DFT results

Compound, System, Method, Remark, Result
reaction Ru(C2H5)Cp(CO)2* + H* → Ru(C2H5)(CO)2* + CpH* on Ru(0001) precovered with 10.1 H per nm², slab area 1.59 × 10⁻¹⁴ cm² per cell, harmonic transition-state theory on rev-vdW-DF2, "this method missed its lab check on clean surfaces' barriers; the layer rearranges into a higher form than its reference, and a lower one may exist; the search may have missed a lower arrangement of the layer; a lower path, on which other bonds change too, may exist; only an estimate, as no saddle converged; may be too fast, as any rise to the separated fragments isn't counted", "log10 of the forward rate constant in s⁻¹ at 200 °C, per site at unit coverages -9.8; log10 of the forward rate constant in s⁻¹ at 300 °C, per site at unit coverages -5.6; log10 of the forward rate constant in s⁻¹ at 400 °C, per site at unit coverages -2.7"
HCl(ads) → Cl(ads) + H(ads) on Rh(111) at 6.0 nm⁻² I precoverage, slab area 1.01 × 10⁻¹⁴ cm² per cell, harmonic transition-state theory on RPBE//rev-vdW-DF2, "the reactant is unbound in this method, so this means little", log₁₀ of the forward rate constant k_f (s⁻¹) at 200 °C 8.7; log₁₀ of the forward rate constant k_f (s⁻¹) at 300 °C 9.2; log₁₀ of the forward rate constant k_f (s⁻¹) at 400 °C 9.6
the reaction Mo(CH2CHCH2)Cp(CO)2* → Mo(CH2CHCH2)(CO)2* + (Cp)* on Mo(110) precovered with 1.7 CH2CHCH2 per nm², 1.75 nm² cell, harmonic transition-state theory on optB88-vdW//rev-vdW-DF2, "the same calculation in rev-vdW-DF2 missed its lab check on clean surfaces' barriers; an adsorbed state may be short-lived; a lower path may have been missed; only an estimate, as no saddle converged; may be too fast, as any rise to the separated fragments isn't counted; DFT didn't follow the whole path", log₁₀ of the forward rate constant k_f (s⁻¹) at 200 °C -14.7; log₁₀ of the forward rate constant k_f (s⁻¹) at 300 °C -9.6; log₁₀ of the forward rate constant k_f (s⁻¹) at 400 °C -6.0
reaction Ir(MeCp)(chd)* → Ir(cyclo[C(CH2)CHCHCHCH])(chd)* + H* on Ir(111) precovered with 5.0 O per nm², "1.61 nm² cell, chd: 1,3-cyclohexadiene", harmonic transition-state theory on r2SCAN+rVV10//rev-vdW-DF2, "the same calculation in rev-vdW-DF2 missed its lab check on clean surfaces' barriers; may be too fast, as any rise to the separated fragments isn't counted", log₁₀ of the forward rate constant k_f (s⁻¹) at 200 °C 6.3; log₁₀ of the forward rate constant k_f (s⁻¹) at 300 °C 7.5; log₁₀ of the forward rate constant k_f (s⁻¹) at 400 °C 8.3